First-principles data

| Formula | Space group | System | Theory | Remark | Result |
|---|---|---|---|---|---|
| tetragonal In2CoSc3 | #123 | - | r2SCAN+rVV10 | - | formation energy -0.54 eV per atom |
| tetragonal InZn3Ca4(100) surface | #139 | film 13.0 angstroms in thickness | N12 | - | density of states within about 0.2 eV of the Fermi level 0.734 states/eV per atom |
| Zr4CuC2 | Cmcm | neutral Cu-on-Zr antisite (next to 3 C), 28-atom cell | r2SCAN+SOC | - | density of states within about 0.4 eV of the Fermi level 0.605 states/eV per atom |
| tetragonal MgCs2Cl4(100) surface | #139 | film 10.1 angstroms in thickness | DFT (r2SCAN) | - | electron affinity 0.95 eV |
| tetragonal Fe3B2(101) surface | #127 | film 7.5 angstroms in thickness | DFT-LDA | - | work function 4.65 eV |
| rhombohedral CrCsSe2 | #160 | - | DFT (PBEsol) | - | bulk modulus 48 GPa |
| rhombohedral YHBrI | #160 | freestanding sheet, number of layers: 1 | r2SCAN+D3(BJ) | - | formation energy -1.70 eV per atom |
| trigonal Sn2CaTe3(11-20) surface | #164 | film 4.5 angstroms in thickness | r2SCAN+SOC | doubtful: it includes the strain energy of another functional's geometry | surface energy 0.23 J/m² |